When Sn on Hf's site next to W on Hf's site in monoclinic HfO2 (P21/c) (charge -2, spin 1, about C1 symmetry, nucleus: Hf with 7 O at 2.06 to 2.26 Å, 3.39 Å from the atom with the most spin) is calculated with PBEsol on HSE06 geometries (remark: hardly checked against measurements for such a metal; the isotropic part lacks core polarization), the A_iso(¹⁷⁷Hf) is 8.82 MHz and the axial part (A∥ − A_iso)/2 of the ¹⁷⁷Hf hyperfine tensor is -0.24 MHz.